Computed values

Calculations on a Na dopant on a Pb site (NaPb) (site 1 of 3) in ordered PbS₀.₄Te₀.₆ (space group R3̄m) (1/20 substitution) with r2SCAN+rVV10+SOC yield a computed gap between filled and empty levels of 0.000 eV.
Calculations on a Sb dopant on a Ga site (SbGa) in zincblende gallium monoarsenide (dopant: Sb, 6.25%) with PBE0 yield a computed gap between filled and empty levels of 0.701 eV.
With LC-ωPBE, we obtain for H substituting for O in GeO (space group Pca21) (1 in 16) a computed gap between filled and empty levels of 5.610 eV, a net spin moment of the cell of 1 μB and a largest spin moment on one atom of 0.138 μB.
Calculations on Mo₂Se₂Te₄V (space group P3m1) with rMS-RPBEl yield a computed gap between filled and empty levels of 0.000 eV.
With DFT (LDA), we obtain for a P dopant on a Ge site (PGe) (next to 4 Ge) in GeSi₂ (space group P3̄m1) (1/16 substitution) a computed gap between filled and empty levels of 0.000 eV.
With BEEF-vdW, we obtain for Mg2Hg4Se3Te3 (space group P1) a computed gap between filled and empty levels of 0.039 eV.
With DSH, we obtain for an Au dopant on a Zn site (AuZn) in Mg₅O₆Zn (space group P4/mmm) (1/4 substitution) a computed gap between filled and empty levels of 0.000 eV.
With MS-PBEl, we obtain for Au substituting for Hg in β-HgS (space group F-43m) (1 in 27) a computed gap between filled and empty levels of 0.000 eV.
Calculations on a Bi dopant on a S site (BiS) in stannite Cu₂GeHgS₄ (space group I4̄2m) (1/16 substitution) with PBEsol+U+D3(BJ) yield a computed gap between filled and empty levels of 0.000 eV.
With GAM, we obtain for BaBiLi (space group P4/nmm) a computed gap between filled and empty levels of 0.023 eV.
Calculations on a Ca dopant on a Na site (CaNa) in Ba₂H₆LiNa (space group P4/mmm) (1/4 substitution) with DD-RSH-CAM yield a computed gap between filled and empty levels of 0.000 eV.
Calculations on Bi₃Rh₆SeTe₈ (space group P1) (short dopant–dopant distance) with DFT-HSE06 yield a computed gap between filled and empty levels of 0.094 eV.
With HISS, we obtain for a Zn dopant on a Cd site (ZnCd) in Ag₂CdSSnTe₃ (space group Cm) (1/4 substitution) a computed gap between filled and empty levels of 0.961 eV.
Calculations on a Sb dopant on a Sn site (SbSn) (site 2 of 3) in HfS₈Sn₃ (space group Pm) (1/6 substitution) with rVV10 yield a computed gap between filled and empty levels of 0.000 eV.
With DFT (LDA), we obtain for a Pb dopant on a Cu site (PbCu) in Cu₂HgSnTe₄ (space group I4̄2m) (dopant: Pb, 10%) a computed gap between filled and empty levels of 0.000 eV.
Calculations on Se substituting for Cl (next to 2 Cd) in K2CdCl4 (space group C2/m) (1 in 16) with CAM-B3LYP yield a computed gap between filled and empty levels of 5.099 eV, a net spin moment of the cell of 1 μB and a largest spin moment on one atom of 0.541 μB.
Calculations on a Re dopant on a Si site (ReSi) in beta-moly disilicide (space group P6₂22) (1/18 substitution) with MN15-L yield a computed gap between filled and empty levels of 0.000 eV.
With DFT-HSE06, we obtain for a Ge dopant on a Bi site (GeBi) in BaBiCu (space group P6₃/mmc) (1/8 substitution) a computed gap between filled and empty levels of 0.000 eV.
With DD-r2SCANH, we obtain for Cu substituting for Ge in Y2GeO5 (space group C2/c) (1 in 4) a computed gap between filled and empty levels of 3.441 eV, a net spin moment of the cell of 3 μB and a largest spin moment on one atom of 1.114 μB.
Calculations on As substituting for Se (site 1 of 3) in WMoSe3Te (space group P-3m1) (1 in 24) with HSE06+D3(BJ) yield a computed gap between filled and empty levels of 0.000 eV.
With DFT-PBEsol, we obtain for Pt substituting for V in Ni3V2O8 (space group Cmce) (1 in 4) (remark: doubtful: the moment doesn't fit the electron count, so bands are partly filled on this k-mesh) a computed gap between filled and empty levels of 0.000 eV.
With DFT-PBEsol, we obtain for a neutral Ti antisite on the Al site (TiAl) in AlPtTcTi (space group F4̄3m) (periodic cell with 32 atoms) a computed gap between filled and empty levels of 0.000 eV.
Calculations on a neutral Si vacancy (site 2 of 7) in Sn4Ge5Si7 (space group P3m1) (48-atom cell) with DFT-HSE06 yield a computed gap between filled and empty levels of 0.000 eV and a largest spin moment on one atom of 0.000 μB.
Calculations on a Hf dopant on a Ca site (Hf_{Ca}) in CaO₅V₂ (space group P2₁/m) (1/4 substitution) with vdW-DF-cx yield a computed gap between filled and empty levels of 0.000 eV.
With DFT-PBEsol, we obtain for a neutral P vacancy (VP) (site 1 of 3) in Al₂Ga₄P₃Sb₃ (space group Pm) (periodic cell with 24 atoms) a computed gap between filled and empty levels of 0.000 eV.
With HSEsol, we obtain for a Si dopant on a B site (SiB) (site 1 of 2) in Al₃As₆B₂In (space group P1) (1/4 substitution) a computed gap between filled and empty levels of 0.000 eV.
Calculations on a Si dopant on a N site (SiN) (site 2 of 5) in ordered In₀.₆Ga₀.₄N (space group Cm) (1/15 substitution) with DFT-PBEsol (remark: doubtful: the moment doesn't fit the electron count, so bands are partly filled on this k-mesh) yield a computed gap between filled and empty levels of 0.000 eV.
Calculations on Si substituting for O in alpha-PbO2-type SnO2 (space group Pbcn) (1 in 16) with DFT-HSE06 yield a computed gap between filled and empty levels of 1.217 eV.
With DFT-HSE06, we obtain for a neutral S vacancy (VS) in a sheet of Hf₂S₆Ti (periodic cell with 36 atoms) a computed gap between filled and empty levels of 1.094 eV, a net spin moment of the cell of 2 μB and a largest spin moment on one atom of 0.764 μB.
Calculations on a Mg dopant on an In site (MgIn) (next to 2 As and 2 P) in AsIn₃PSb (space group P4̄m2) (1/12 substitution) with DFT-PBEsol yield a computed gap between filled and empty levels of 0.000 eV.
Calculations on a neutral N vacancy (VN) in NSc₃Zn (space group Imma) (periodic cell with 30 atoms) with N12 yield a computed gap between filled and empty levels of 0.000 eV.
Calculations on a neutral Ti vacancy in BaPbTi2O6 (space group Amm2) (30-atom cell) with DFT-HSE06 yield a computed gap between filled and empty levels of 1.308 eV.